First-principles data

| Crystal | Symmetry | Case | Functional | Formation energy with respect to competing phases (LDA) [meV/atom] |
|---|---|---|---|---|
| BaPd2P4 | #139 | compare: mixture | LDA against the same mixture relaxed again | -4 |
| Nb4CoSi | P4/mcc | compare: mixture | LDA against the same mixture relaxed again | 32 |
| Ti2Ta4Al7 | #166 | compare: mixture | LDA against the same mixture relaxed again | 60 |
| PbTcO3 | Fd-3m | compare: mixture | LDA against the same mixture relaxed again | 40 |
| Hf2GeN | #194 | compare: mixture | LDA against the same mixture relaxed again | 75 |
| Sc2Ni2In | #127 | compare: mixture | LDA against the same mixture relaxed again | 9 |
| ZrMoN | P4/nmm | compare: mixture | LDA against the same mixture relaxed again | 27 |
| V5B6 | Cmmm | compare: mixture | LDA against the same mixture relaxed again | 5 |